Simulation summary

We ran DFT (PBEsol) on CrN₃Ti₂ (P3̄m1, trigonal) and found that its electronic DOS in a window of about ±0.2 eV centered on the Fermi energy is 0.483 states/eV per atom, its spin polarisation of the electronic states near the Fermi level is 15.53 % and its maximum site-projected spin moment is 1.781 μ_B.